First-principles data

Within DFT-HSE06, rhombohedral CuSr (space group #166) ((0001) plane strained biaxially by +1.5%) is found to have an electronic DOS in a window of about ±0.2 eV centered on the Fermi energy of 0.461 states/eV per atom and a Fermi velocity averaged over the Fermi surface of 5.498 10⁵ m/s.
Within vdW-DF, PdHF6 (space group C2/m) is found to have an electronic DOS in a window of about ±0.2 eV centered on the Fermi energy of 0.895 states/eV per atom.
La3Zn4Si2 (space group P-62m) (on the lattice of Sc3Zn4Si2) was studied in DFT-PBEsol, where its electronic DOS in a window of about ±0.2 eV centered on the Fermi energy equals 0.484 states/eV per atom, its G_VRH equals 58.70 GPa, its Young's modulus (Voigt–Reuss–Hill average) equals 158.9 GPa, its elastic modulus C11 equals 208.1 GPa, its elastic modulus C12 equals 139.2 GPa and its elastic modulus C13 equals 174.2 GPa.
Within DFT (LDA), monoclinic WHfS4 (space group #12) is found to have an electronic DOS in a window of about ±0.2 eV centered on the Fermi energy of 0.458 states/eV per atom.